[HSE06] rubidium dibromoiodate (No. 166) (remark: without LO-TO splitting): highest optical phonon frequency at Γ = 168 cm⁻¹
[PBEsol] GaNiRuSc (No. 216), on the lattice of ScRuNiAl (remark: without LO-TO splitting): highest optical phonon frequency at Γ = 265 cm⁻¹
[PBEsol] PdY (No. 63), on the lattice of YNi (remark: without LO-TO splitting): highest optical phonon frequency at Γ = 217 cm⁻¹
[HSE06+D3(BJ)] Zr2Sn2PtS10 (P-3m1), at 0.5 GPa (remark: without LO-TO splitting): highest optical phonon frequency at Γ = 386 cm⁻¹